DFT results

- a-GeSe, reaction Ge-Se + HF → Ge-F + H-Se of one molecule with one Ge-Se bond, in the product for a single 2.4 Å bond picked because its product lies low, with 4 Se on the attacked Ge and 2 Ge on the leaving Se at 94° to the bond: r²SCAN+rVV10 (remark: a learned potential made the glass) distance between the attacked Ge and the leaving Se 3.98 Å, r(Ge_attacked–F_molecule) 1.76 Å, distance d(F–H) between the molecule's F and the H being transferred 3.54 Å, separation between the departing selenium and the hydrogen being transferred 1.50 Å